Computed values

Cs4SeTe in P4/mmm by DFT (PBEsol) => incompressibility 12 GPa
MoCu2Ag in P4/mmm, on the lattice of MoPt2Ag by MS-B86bl => average DOS within approximately ±0.2 eV of the Fermi level 0.613 states/eV per atom, mean Fermi speed 4.312 10⁵ m/s
Ga5AlP2As4 in R3, +3.6% uniaxial strain along [1-100] by hybrid DFT (HSE06) => lowest ω_opt(Γ) (< 0 if imaginary) 67.94 cm^-1
Hf4Al3 in P6/mmm by DFT (r2SCAN) (remark: doubtful: two programs disagree under PBEsol) => electrical resistivity at 300 K 21.5 μΩ-cm
wolframite InTaO4 in P2/c by HISS => theoretical minimum direct energy gap 6.391 eV
CsSnGaF6 in P1, -2.4% uniaxial strain along [001] by CAM-B3LYP (remark: doubtful: this method may have relaxed the cell to another structure than the given one) => theoretical minimum direct energy gap 9.158 eV
CsRb2MgBr5 in Immm, +1.5% biaxial strain in the (100) plane by r2SCAN+D3(BJ) => theoretical band gap 4.53 eV
LaYCN2O2 in P3m1, at 20 GPa by vdW-DF-cx (remark: without LO-TO splitting) => highest Γ-point phonon frequency 2208 cm^-1